Simulation summary

NpAu2Ge2 (I4/mmm, #139); HSE06 (remark: not the ground state); calculated band gap: 0.00 eV
Au5Ag4Sb (P3m1), at 16 GPa; HSE06; calculated band gap: 0.00 eV
MnFeSi2 (P2_1, #4); PBEsol; calculated band gap: 0.00 eV
RbKNaBi (P6_3mc, #186); r2SCAN; calculated band gap: 0.33 eV
Ba5Mg (P-62m); r2SCAN; calculated band gap: 0.00 eV
In2Ga2AsSb3 (R-3m); r2SCAN; calculated band gap: 0.00 eV
ScGe2SbTe5 (P3m1, #156); evGW0@PBEsol; calculated band gap: 0.66 eV
CoPb (C2/m, #12); HSE12; calculated band gap: 0.00 eV
Pb2SnHgTe4 (P2/m, #10); PBEsol; calculated band gap: 0.00 eV
C20H10N4S2 (P-1, #2), P = 2 GPa; r2SCAN+rVV10; calculated band gap: 0.58 eV
stibnite (Sb2S3), biaxial ε∥ = -0.75%, (100) plane; PBEsol+D3(BJ); calculated band gap: 1.23 eV; vs measured: unstrained Sb2S3 (orthorhombic, Pnma): band gap = 1.72 eV (298 K, direct)
TlGa3Al3Sb7 (R3m); r2SCAN; calculated band gap: 0.00 eV
chalcopyrite CdGeAs2 (I-42d, #122); MVS; calculated band gap: 1.17 eV; vs measured: band gap = 0.53 eV (chalcopyrite, 298 K)
Gd3Co2Zn (P4/mmm, #123); HSE06; calculated band gap: 0.00 eV
ordered Mg0.75Zn0.25O (Cmmm, #65), lattice parameters set to Mg3MnO4 values; N12-SX; calculated band gap: 5.17 eV
ordered Hg0.4Zn0.6S0.4Te0.6 (R3m, #160), -1.5% uniaxial deformation along [1-100]; PBEsol; calculated band gap: 0.00 eV
Co4Pt5Cu (P4/mmm), +3% biaxial strain in the (001) plane; LDA; calculated band gap: 0.00 eV
Ti3SiB (Cmcm, #63); HSEsol; calculated band gap: 0.00 eV
Sn2PtS3Se3 (P3m1, #156); SCAN+rVV10; calculated band gap: 0.52 eV
Cu2SnAs2 (I-42d), on the lattice of Cu2GeAs2; r2SCAN; calculated band gap: 0.00 eV
Cs2Ba2STe2 (C2/m), on the lattice of Cs2Pb2STe2; CAM-B3LYP; calculated band gap: 5.44 eV
ordered PbS0.25Se0.5Te0.25 (C2/m, #12); rev-vdW-DF2; calculated band gap: 0.41 eV
Li2IrBr2Cl4 (P-1), +2% biaxial strain in the (001) plane; rev-vdW-DF2; calculated band gap: 0.00 eV
MgGe3S2Se2 (R-3m); HSE06; calculated band gap: 0.77 eV